Computed values

With GGA-PBEsol, we obtain for RaIrPtSe4O2 (space group C2) a formation enthalpy of -0.69 eV atom⁻¹.